HSE06 predicts that the Va_Sb defect in MgAgSb (magnesium silver antimonide) in I-4c2 (remark: further charges may be stable) has a (0/+) level relative to the valence band maximum of 0.30 eV and a (0/+) level's depth below the conduction band minimum of 0.00 eV. r²SCAN with HSE06 band edges predicts that the Ti_Ta defect in KNaNdTaO5 in P4/nmm (at the chemical potential limit most favorable to the defect) has a formation energy for EF in the middle of the band gap of -0.33 eV.